Calculated properties

[transition-state theory on rev-vdW-DF2//r2SCAN+rVV10] bare (0001) face of ruthenium, reaction HfCp(NMe2)3 → C11H22HfN3* + H* (by C-H scission; HfCp(NMe2)3 = (cyclopentadienyl)tris(dimethylamido)hafnium) at a full inhibitor layer of ethanethiol (bound by EtSH → C2H5S* + ½ H2; 6.3 per nm²), surface cell area 1.57 nm², p = 10 Pa (remark: not checked against measurements; a product has no bond to the surface, and might desorb; an unconfirmed saddle; with estimated vibrations): log10 of the backward rate constant (s⁻¹) at 250 °C = -1.6
[transition-state theory on HSE06-D3(BJ)//r2SCAN+rVV10] hydroxylated (-111) surface of monoclinic HfO2 with terminal and bridging OH coverages of 2.3 and 2.3 nm⁻², respectively, reaction O-H* + SiMe3(NMe2) → O-SiMe3* + HNMe2 (SiMe3(NMe2) = (dimethylamino)trimethylsilane), surface cell area 1.31 nm², p = 10 Pa (remark: r2SCAN+rVV10 missed its lab check on sticking probabilities; the reference surface relaxed to a lower form): log10 of the backward rate constant (s⁻¹) at 250 °C = -1.2, log10 of the reaction probability at 250 °C = -3.5
[transition-state theory on optB88-vdW//r2SCAN+rVV10] bare TiN(100), reaction [C2H3O2]* + MoCl5 → Cl* + [C2H3O2]MoCl4* at a full inhibitor layer of acetic acid (bound by AcOH → C2H3O2* + ½ H2; 5.6 per nm²), 1.78 nm² cell, gas at 10 Pa (remark: not checked against measurements; each molecule is taken to wait as the bound ion; from a constrained structure, not a true saddle; its electronic state is in doubt; with estimated vibrations): log10 of the backward rate constant (s⁻¹) at 400 °C = 10.0
[transition-state theory on r2SCAN+rVV10] bare W(110), reaction Mo(NtBu)2(NMe2)2 → Mo(NtBu)2(NMe2)* + NMe2* (Mo(NtBu)2(NMe2)2 = bis(tert-butylimido)bis(dimethylamido)molybdenum) at a full inhibitor layer of trimethoxy(propyl)silane (bound by Si(nPr)(OMe)3 → SiC5H13O2* + CH2O* + ½ H2; 2.0 per nm²), 1.48 nm² cell, gas at 10 Pa (remark: not checked against measurements; a product has no bond to the surface, and might desorb; the inhibitors move aside, over an unknown barrier; with estimated vibrations): log10 of the backward rate constant (s⁻¹) at 250 °C = -4.4
[transition-state theory on rev-vdW-DF2//r2SCAN+rVV10] bare Mo(110), reaction Mo(PhEt)2 → C16H19Mo* + H* (by C-H scission; Mo(PhEt)2 = bis(ethylbenzene)molybdenum) at a full inhibitor layer of aniline (bound by aniline → C6H6N* + ½ H2; 2.6 per nm²), 1.54 nm² cell, gas at 10 Pa (remark: not checked against measurements; a spectator ligand has slipped on or left its metal; an unconfirmed saddle; other bonds change too; the inhibitors move aside, over an unknown barrier; with estimated vibrations): log10 of the backward rate constant (s⁻¹) at 250 °C = -4.2